DFT results

When the Ni-Mn compound NiMn (space group Amm2, No. 38) (at 5 GPa) is calculated with rev-vdW-DF2, the total magnetic moment per atom is 0.00 μB per atom.

When calcium zirconate (CaZrO3) (space group Cm, No. 8) is calculated with mBJ, the computed band-gap energy is 4.18 eV.

We ran PBE+D3(BJ) on Hf2TaS3Se3 (space group P3m1, No. 156) and found that its formation energy per atom is -1.31 eV atom⁻¹.

We ran PBEsol on K2NiF4-type strontium orthostannate (space group I4/mmm, No. 139) (-1% biaxial strain parallel to (100)) and found that its unit-cell edge length c is 12.43 Å, its mass density is 5.846 g/cc, its average nearest-neighbour interatomic distance is 2.122 Å, its shortest bond length from Sn to its first coordination sphere is 2.007 Å, its longest Sn–neighbour distance in the first coordination sphere is 2.047 Å and its strain perpendicular to the (100) plane is 0.563 %. Experimentally, unstrained Sr2SnO4 (K2MgF4 type, I4/mmm) has a = 4.037, c = 12.53 Å.